Calculated properties

Task: estimate the r2SCAN meta-GGA result for one added atom of platinum in B₂Hf (P6/mmm) (having taken the site of one B, which it pushed off).
Answer: Pt magnetic moment 0 μB, relaxation volume 30.5 Å³, d_min(Pt-B) 2.05 Å and d_min(Pt-Hf) 2.64 Å